Within hybrid DFT (HSE06), AlB3P2As2 in P3m1, #156 ((0001) plane strained biaxially by +2%) is found to have a volume per atom of 15.0 Å^3/atom.